DFT results

- tetragonal RhPd₅ (space group P4/mmm), (100) biaxial strain, ε = -2%: PET-OMat-S (machine-learned potential) (remark: without LO-TO splitting) highest zone-center phonon frequency 226 cm⁻¹
- tetragonal ZrNbCN (space group P4/mmm): GGA-PBEsol (remark: without LO-TO splitting) highest zone-center phonon frequency 600 cm⁻¹